r2SCAN+U+rVV10 run on tetragonal CrV3O10 (P-4m2) finished: Cr 3d orbital occupancy per atom = 3.9, mean energy of the filled chromium 3d states measured from the Fermi level = -5.35 eV, V 3d orbital occupancy per atom = 2.9, mean energy of the filled vanadium 3d states measured from the Fermi level = -5.08 eV, O 2p orbital occupancy per atom = 4.7, mean energy of the filled oxygen 2p states measured from the Fermi level = -4.23 eV
r2SCAN run on tetragonal LaPdIn5 (P4/mmm) finished: La 5d orbital occupancy per atom = 2.5, mean energy of the filled lanthanum 5d states measured from the Fermi level = -2.48 eV, La 4f orbital occupancy per atom = 0.2, mean energy of the filled lanthanum 4f states measured from the Fermi level = -1.15 eV, Pd 4d orbital occupancy per atom = 9.3, mean energy of the filled palladium 4d states measured from the Fermi level = -3.60 eV
r2SCAN run on tetragonal Sr2PdPt3Ge4 (P-4m2) finished: Ge 4p orbital occupancy per atom = 3.0, mean energy of the filled germanium 4p states measured from the Fermi level = -3.51 eV
r2SCAN run on orthorhombic LiMnH3 (Pmmn) finished: Mn 3d orbital occupancy per atom = 5.8, mean energy of the filled manganese 3d states measured from the Fermi level = -3.19 eV, H 1s orbital occupancy per atom = 1.3, mean energy of the filled hydrogen 1s states measured from the Fermi level = -6.26 eV
r2SCAN run on orthorhombic ScZr2NiAg2Al3 (Amm2) finished: Sc 3d orbital occupancy per atom = 1.8, mean energy of the filled scandium 3d states measured from the Fermi level = -1.80 eV, Zr 4d orbital occupancy per atom = 3.1, mean energy of the filled zirconium 4d states measured from the Fermi level = -1.84 eV, Ni 3d orbital occupancy per atom = 8.8, mean energy of the filled nickel 3d states measured from the Fermi level = -2.34 eV
r2SCAN+rVV10 run on orthorhombic Tl5NbS4Cl2 (Amm2) finished: Cl 3p orbital occupancy per atom = 5.4, occupied Cl 3p band center relative to the valence band maximum = -2.37 eV
r2SCAN+U run on BaCu2V2O8 (P-1) finished: O 2p orbital occupancy per atom = 4.9, occupied O 2p band center relative to the valence band maximum = -2.52 eV
r2SCAN run on Pd2Pt3Cu2 (C2/m) finished: Pd 4d orbital occupancy per atom = 9.4, mean energy of the filled palladium 4d states measured from the Fermi level = -2.45 eV, Pt 5d orbital occupancy per atom = 9.0, mean energy of the filled platinum 5d states measured from the Fermi level = -3.30 eV, Cu 3d orbital occupancy per atom = 9.8, mean energy of the filled copper 3d states measured from the Fermi level = -2.24 eV
r2SCAN+U+rVV10 run on monoclinic Cr(BF4)Cl (C2/m) finished: F 2p orbital occupancy per atom = 5.5, occupied F 2p band center relative to the valence band maximum = -6.06 eV
r2SCAN+U run on monoclinic Mn2(PO4)F (C2/c) finished: F 2p orbital occupancy per atom = 5.8, occupied F 2p band center relative to the valence band maximum = -4.82 eV
r2SCAN+rVV10 run on monoclinic SrCa4Se5 (C2/m) finished: Se 4p orbital occupancy per atom = 5.4, occupied Se 4p band center relative to the valence band maximum = -1.47 eV
r2SCAN+rVV10 run on monoclinic C10H15NO2S (P2_1) finished: N 2p orbital occupancy per atom = 4.2, occupied N 2p band center relative to the valence band maximum = -3.17 eV, S 3p orbital occupancy per atom = 1.9, occupied S 3p band center relative to the valence band maximum = -6.98 eV
r2SCAN run on cubic Ta4Co2N (Fd-3m) finished: Ta 5d orbital occupancy per atom = 3.9, mean energy of the filled tantalum 5d states measured from the Fermi level = -2.79 eV, Co 3d orbital occupancy per atom = 7.8, mean energy of the filled cobalt 3d states measured from the Fermi level = -2.42 eV, N 2p orbital occupancy per atom = 4.1, mean energy of the filled nitrogen 2p states measured from the Fermi level = -6.54 eV
r2SCAN run on orthorhombic La4AuGa3 (Pmm2) finished: Ga 4s orbital occupancy per atom = 1.1, mean energy of the filled gallium 4s states measured from the Fermi level = -5.89 eV, Ga 4p orbital occupancy per atom = 2.2, mean energy of the filled gallium 4p states measured from the Fermi level = -1.47 eV
r2SCAN run on triclinic Au5In2Ga (P1) finished: Ga 4s orbital occupancy per atom = 1.4, mean energy of the filled gallium 4s states measured from the Fermi level = -6.11 eV, Ga 4p orbital occupancy per atom = 2.1, mean energy of the filled gallium 4p states measured from the Fermi level = -4.13 eV
r2SCAN run on tetragonal CaInSn2 (P4/mmm) finished: In 5s orbital occupancy per atom = 1.4, mean energy of the filled indium 5s states measured from the Fermi level = -5.02 eV, In 5p orbital occupancy per atom = 2.0, mean energy of the filled indium 5p states measured from the Fermi level = -3.32 eV, Sn 5s orbital occupancy per atom = 1.6, mean energy of the filled tin 5s states measured from the Fermi level = -6.85 eV
r2SCAN+U run on rhombohedral Sc2HfVO6 (R3) finished: Sc 3d orbital occupancy per atom = 1.2, occupied Sc 3d band center relative to the valence band maximum = -5.23 eV, Hf 5d orbital occupancy per atom = 1.7, occupied Hf 5d band center relative to the valence band maximum = -5.84 eV, V 3d orbital occupancy per atom = 3.4, occupied V 3d band center relative to the valence band maximum = -1.03 eV
r2SCAN+rVV10 run on rhombohedral Li2PbSnCl6 (R3) finished: Cl 3p orbital occupancy per atom = 5.6, occupied Cl 3p band center relative to the valence band maximum = -2.18 eV
r2SCAN run on Y4Co3Ga16 (P4/mmm) finished: Ga 4p orbital occupancy per atom = 2.0, mean energy of the filled gallium 4p states measured from the Fermi level = -3.52 eV
r2SCAN run on rock-salt HoS finished: Ho 5d orbital occupancy per atom = 2.3, S 3p orbital occupancy per atom = 4.6, mean energy of the filled sulfur 3p states measured from the Fermi level = -5.72 eV
r2SCAN run on Sm2O3 (C2/m) finished: Sm 5d orbital occupancy per atom = 1.2, occupied Sm 5d band center relative to the valence band maximum = -1.99 eV, O 2p orbital occupancy per atom = 4.9, occupied O 2p band center relative to the valence band maximum = -1.38 eV
r2SCAN run on orthorhombic Sr2Pd3 (Cmce) finished: Pd 4d orbital occupancy per atom = 9.6, mean energy of the filled palladium 4d states measured from the Fermi level = -2.66 eV
r2SCAN run on tetragonal YScMgCo (P4mm) finished: Y 4d orbital occupancy per atom = 2.4, mean energy of the filled yttrium 4d states measured from the Fermi level = -1.63 eV, Sc 3d orbital occupancy per atom = 2.0, mean energy of the filled scandium 3d states measured from the Fermi level = -1.50 eV, Co 3d orbital occupancy per atom = 7.8, mean energy of the filled cobalt 3d states measured from the Fermi level = -2.10 eV
r2SCAN run on rhombohedral Rb2Cd3ZnF12 (R-3m) finished: F 2p orbital occupancy per atom = 5.7, mean energy of the filled fluorine 2p states measured from the Fermi level = -1.97 eV